DFT-r2SCAN gives the Ga2SiTe (110) surface [I-42d, #122] a surface energy per unit area of 0.7 J/m^2. r²SCAN+rVV10 gives the Al2AgAsSe2 (001) surface [I-4m2, #119] (remark: may be polar) a surface energy per unit area of 1.2 J/m^2.